{"formula": "Ca₂PdPtGe₆", "sg": "Amm2, no. 38", "xc": "DFT-r2SCAN", "volume [Å³/atom]": 19.8}